Computed values

Al$_{2}$Ga$_{2}$Au$_{3}$CuTe$_{8}$ in P$\bar{4}$ by r2SCAN+rVV10 -> B$_{0}$ 58 GPa
Al$_{6}$Ir$_{12}$HfSc$_{5}$ in P$\bar{3}$m1 by r²SCAN -> V/N 15.0 Å³/atom
InNbO3 in R3m by r²SCAN -> low-frequency dielectric constant 53.0
NiCoFe$_{2}$ (001) in Pmmm by r²SCAN -> E$_{surf}$ 2.40 J m⁻²
1T-SnS$_{2}$ by HSE -> calculated E$_{g}$ 2.39 eV [experimental value: band gap = 2.22 eV (CdI2 type, single crystal, 300 K, indirect, allowed transitions, optical absorption)]
Al$_{2}$BeO$_{4}$ in Fd$\bar{3}$m, temperature: 300 by Boltzmann equation in PET-MAD, on a structure that the potential relaxed and DFT didn't -> ratio of coherences' conductivity κ$_{C}$ to total lattice thermal conductivity at 300 K (Boltzmann equation, machine-learned force field) 2.61 %, MLIP-BTE ratio of four-phonon to total scattering for heat-conducting modes at T = 300 K 2.9 %, phonon mean free path at which the normalized cumulative κ$_{L}$ reaches 0.5 (BTE with an MLFF, T = 300 K) 59.3 nm, κ$_{L}$ along a at 300 K (MLIP, BTE) 41.67 W/m·K, κ$_{L}$ along b at 300 K (BTE, MLIP) 41.67 W/m·K, κ$_{L}$ along c at 300 K (MLIP-BTE) 41.67 W/m·K [experimental value: Al2BeO4 (alexandrite, Pnma): thermal conductivity = 0.23 W/(cm K) (300 K)]
CdCaSi in F$\bar{4}$3m, temperature: 300 by Boltzmann equation in r2SCAN+rVV10 -> mean κ$_{lat}$ at T = 300 K obtained by solving the phonon Boltzmann equation with r2SCAN force constants 4.38 W/m·K, smallest principal value of the lattice thermal conductivity tensor at 300 K from the Boltzmann transport equation with r²SCAN 4.38 W/m·K, lattice thermal conductivity anisotropy ratio κ$_{max}$/κ$_{min}$ at 300 K (BTE, r2SCAN) 1.00, mean fractional phonon linewidth ⟨Γ/ω⟩ at T = 300 K from vdW-corrected r²SCAN 2.8 %, fraction of the phonon thermal conductivity carried by interband tunneling at 300 K (r2SCAN BTE) 1.60 %
BaHfS3 in R-3 by r²SCAN -> B$_{0}$ 47 GPa
Cs3CdGaS4 in P212121, temperature: 300 by Boltzmann equation in r2SCAN -> mean κ$_{lat}$ at T = 300 K obtained by solving the phonon Boltzmann equation with r2SCAN force constants 0.33 W/m·K, smallest principal value of the lattice thermal conductivity tensor at 300 K from the Boltzmann transport equation with r²SCAN 0.24 W/m·K, lattice thermal conductivity anisotropy ratio κ$_{max}$/κ$_{min}$ at 300 K (BTE, r2SCAN) 2.00, average frequency-normalised phonon broadening at 300 K at the r2SCAN level 6.2 %, wave-like tunneling fraction of the lattice thermal conductivity at 300 K calculated with r2SCAN 47 %
Ga$_{2}$Ge$_{2}$Se (215) in I4$_{1}$/amd by r²SCAN -> vacuum work function 4.80 eV
SnCoY in P$\bar{6}$2m, double counting: fixed, bands: r2scan, kelvin: 600 by r2SCAN+DMFT at 600 K with a fixed double counting -> relative change in resistivity for a tenfold reduction in the assumed scattering rate 70 %
RhRuTiSc (211) in F$\bar{4}$3m by r²SCAN -> E$_{surf}$ 2.39 J m⁻²